Calculated properties

crystal & space group & theory & remark & result \\
\hline
tetragonal Ag2Au8Ge & P4/mmm, No. 123 & DFT-r2SCAN & - & 450 nm reflectance 52 %; 550 nm reflectance 70 %; 633 nm reflectance 84 %; 650 nm reflectance 85 % \\
tetragonal Mn2Co2NiPtAl2 & P-4m2, No. 115 & DFT-r2SCAN & - & bare Drude plasma energy 5.08 eV; lowest volume plasmon energy Ep 16.85 eV; solar absorptance at zero transmittance 49 %; visible transmittance T_vis at a film thickness of 10 nm 24 %; hyperbolic window width 0.00 eV; absorptive part ε2 of the interband dielectric function averaged from 800 to 2500 nm 9.3 \\
monoclinic Sr2Pd6As & C2/m, No. 12 & DFT-r2SCAN & - & bare Drude plasma energy 3.69 eV; minimum Drude plasma frequency over polarization directions 3.18 eV; negative of the ratio of the real to the imaginary part of the permittivity at 633 nm 0.20; solar absorptance at zero transmittance 44 %; visible transmittance T_vis at a film thickness of 10 nm 35 %; hyperbolic window width 0.00 eV \\
monoclinic Nb3V2W2 & C2/m, No. 12 & DFT-r2SCAN & - & shortest V–W bond length 2.66 Å; shortest Nb–V bond length 2.74 Å; shortest Nb–W bond length 2.77 Å \\
Cs3CdIn3Br8 & R-3m & r2SCAN+rVV10 & - & average volume per atom 41.8 A^3/atom \\
CuHgTeCl & Pbam & r2SCAN+rVV10 & - & ⟨q_Bader⟩(Cu) 0.36 e; ⟨q_Bader⟩(Hg) 0.36 e; ⟨q_Bader⟩(Te) -0.07 e; ⟨q_Bader⟩(Cl) -0.65 e \\
tetragonal MgRh4ZnAl2 & P4/mmm, No. 123 & DFT-r2SCAN & - & (ρλ)_max (worst transport axis) 13.4 ×10⁻¹⁶ Ω m² \\
CaEuAu2Ge2 & Imm2 & DFT-r2SCAN & - & on-site magnetic moment m_Eu 6.82 Bohr magnetons \\
tetragonal SrMg2PtGa & I4mm, No. 107 & DFT-r2SCAN & - & Mg quadrupolar coupling constant CQ (absolute value) 4.82 MHz; maximum magnesium nuclear quadrupole resonance (NQR) frequency 1.38 MHz; zz component of the Ga electric-field-gradient tensor in its principal axis system -5.84 ×10²¹ V/m²; EFG asymmetry (Ga) 0.00; Ga quadrupolar coupling constant CQ (absolute value) 24.1 MHz; maximum gallium nuclear quadrupole resonance (NQR) frequency 12.1 MHz \\
monoclinic LiAlB2O5 & C2/c, No. 15 & DFT-r2SCAN & - & splitting of the top two valence bands 0.00 eV \\
cubic Mn2VSi & Fm-3m, No. 225 & DFT-r2SCAN & - & average volume of manganese atoms by Bader partitioning 11.3 Å^3; average volume of vanadium atoms by Bader partitioning 9.1 Å^3; average volume of silicon atoms by Bader partitioning 12.9 Å^3 \\
V4ZnInC2 & P-6m2 & DFT-r2SCAN & - & absorption cross section per unit volume of a small sphere in water from 400 to 700 nm 13 μm²/μm³; absorption cross section per unit volume of a small sphere in water from 700 to 1350 nm 4.8 μm²/μm³ \\
tetragonal NbPd6Cu & P4/mmm, No. 123 & DFT-r2SCAN & - & interband contribution to ε2 at 0.5 eV 36; interband contribution to ε2 at 0.75 eV 37; interband contribution to ε2 at 1 eV 35; interband contribution to ε2 at 1.25 eV 37; interband contribution to ε2 at 1.5 eV 47; interband contribution to ε2 at 2 eV 47 \\
monoclinic ZrNi6Zn5 & P2/m, No. 10 & DFT-r2SCAN & metallic, and in good metals electrons carry most of the heat & K/G 3.16; vl 5.17 km s⁻¹; transverse acoustic velocity 2.44 km s⁻¹; vm 2.75 km s⁻¹; T_Debye 354 K; minimum lattice thermal conductivity κ_min 1.0 W/m-K \\
rhombohedral La3YS6 & R-3, No. 148 & r2SCAN+rVV10 & - & ⟨q_Bader⟩(La) 1.96 e; ⟨q_Bader⟩(Y) 2.04 e; ⟨q_Bader⟩(S) -1.32 e \\
monoclinic Ca4Mg3Zn2 & C2/m, No. 12 & DFT-r2SCAN & metallic, and in good metals electrons carry most of the heat & K/G 2.47; vl 4.05 km s⁻¹; transverse acoustic velocity 2.08 km s⁻¹; vm 2.33 km s⁻¹; T_Debye 227 K; minimum lattice thermal conductivity κ_min 0.49 W/m-K \\
orthorhombic Ca3RhBi2 & Pnma, No. 62 & r2SCAN+rVV10 & - & shortest Rh–Bi bond length 2.74 Å; shortest Ca–Rh bond length 2.95 Å \\
Y2IrZn & Fm-3m & DFT-r2SCAN & - & interband contribution to ε2 at 0.5 eV 44; interband contribution to ε2 at 0.75 eV 52; interband contribution to ε2 at 1 eV 33; interband contribution to ε2 at 1.25 eV 18; interband contribution to ε2 at 1.5 eV 8.1; interband contribution to ε2 at 2 eV 5.4 \\
orthorhombic SrPdAl4 & Pmma, No. 51 & DFT-r2SCAN & - & computed band gap 0.00 eV \\
orthorhombic Y2BiRuO8 & Cmmm, No. 65 & DFT-r2SCAN & - & largest magnetic moment from the spin density integrated over an atomic sphere 0.57 Bohr magnetons \\
tetragonal La3Ag2Al & P4/mmm, No. 123 & DFT-r2SCAN & - & bulk modulus B0 53 GPa \\
cubic Ti6In2O & Fm-3m, No. 225 & DFT-r2SCAN & - & shear modulus 58.7 GPa; E 154 GPa; transverse contraction ratio 0.31; volumetric mass density 6.13 g cm⁻³; bulk modulus B 136 GPa; universal anisotropic index 2.4 \\
trigonal CoPtGeAs & P3m1, No. 156 & DFT-r2SCAN & - & Ge 4p electron count per atom (filled states) 2.7; germanium 4p band centre (filled states only, Fermi level at zero) -4.21 eV; As 4s electron count per atom (filled states) 1.7; arsenic 4s band centre (filled states only, Fermi level at zero) -11.93 eV; As 4p electron count per atom (filled states) 3.5; arsenic 4p band centre (filled states only, Fermi level at zero) -4.58 eV \\
Rb2NaHgF6 & I4/mmm & DFT-r2SCAN & - & average volume of rubidium atoms by Bader partitioning 25.6 Å^3; average volume of sodium atoms by Bader partitioning 7.5 Å^3; average volume of mercury atoms by Bader partitioning 15.1 Å^3; average volume of fluorine atoms by Bader partitioning 15.9 Å^3 \\